1. monoclinic potassium manganese uranium selenide (K3MnU2Se6) [C2/m]: r2SCAN+rVV10 volume per atom 28.5 Å3/atom
2. Li2ZnCl4 [Pnma]: DFT (r2SCAN) n(Zn 3d) per atom summed over filled states 10, occupied Zn 3d band center relative to the valence band maximum -4.82 eV, n(Cl 3p) per atom summed over filled states 5.7, occupied Cl 3p band center relative to the valence band maximum -1.34 eV